First-principles data

MgZr2Pt4Zn [R-3m], R-3m order with 50% unlike pairs
functional: PBEsol
DOS within ~0.4 eV of EF: 0.478 states/eV per atom
total energy with respect to the R-3m configuration with 100% unlike-atom pairs: 37.20 meV/atom

Zr2MnSi2 [C2/m]
functional: MACE-MPA-0 (machine-learned potential)
Hill-averaged shear modulus GH: 82.69 GPa
Hill Young's modulus EH: 205.0 GPa
Poisson's ratio (Hill): 0.240
longitudinal wave velocity of the polycrystalline aggregate: 6.395 km s⁻¹
transverse acoustic velocity vT in polycrystalline form: 3.741 km s⁻¹
Debye characteristic temperature from elastic data: 485.1 K